pyrite-type copper disulfide (-2% uniaxial strain along [111]) was studied in PET-OMat-S (machine-learned potential), where its energy relative to the unstrained cell equals 2.013 meV/atom and its uniaxial stress, positive in tension equals -1.966 GPa.
ordered CuIn0.5Ga0.5O2 [#58] (+2% biaxial strain in the (100) plane) was studied in DFT-PBE, where its lattice constant a equals 5.456 Å, its lattice constant b equals 11.84 Å, its lattice constant c equals 3.250 Å, its density equals 5.945 g/cm³, its mean distance to the nearest neighbour equals 1.942 Å and its shortest distance from Cu to its first shell of neighbours equals 1.887 Å.
ordered PbS0.5Te0.5 [#12] (C2/m order) was studied in DFT-PBEsol, where its energy of formation equals -0.43 eV per atom.
wurtzite magnesium oxide [#186] (+3% shear strain between [11-20] and [1-100]) was studied in HSE06@PBE, where its calculated smallest direct gap equals 5.068 eV. Experiment gives unstrained MgO (Fm-3m) a band gap of 7.7 eV (approximate).
VSn11O24 [#25] was studied in DFT-r2SCAN, where its largest spin moment on one atom equals 0.311 μB.
Within optB88-vdW, WSnS2Se2 [#10] (at 1 GPa) is found to have a calculated band gap of 0.00 eV.
Within DFT-PBE, ordered In0.5Ga0.25Al0.25As [#25] (+1.5% biaxial strain in the (100) plane, other dimensions held) is found to have a mean distance to the nearest neighbour of 2.587 Å, a shortest distance from In to its first shell of neighbours of 2.671 Å and a longest distance from In to its first shell of neighbours of 2.683 Å.
WMo3S8 [Imm2] (+1.6% biaxial strain in the (010) plane) was studied in vdW-DF-cx, where its calculated smallest direct gap equals 1.258 eV.
MnSmBaO4 [#39] was studied in PBE+U, where its energy of formation equals -2.95 eV per atom.
Within DFT (LDA), Zn2HgPSb [#99] is found to have a lowest optical phonon at the zone centre (negative if imaginary) of 22.14 cm⁻¹.
ordered AlSe0.75S0.25 [#156] was studied in PBE+D3(BJ), where its mean electron mass equals 0.48 electron masses.
ordered MgS0.5Se0.5 [#160] was studied in PBE0@PBE, where its calculated band gap equals 4.37 eV.